Computed values

YMg4Cu2 in No. 136 | r2SCAN | density of states at the Fermi level 0.55 per eV per atom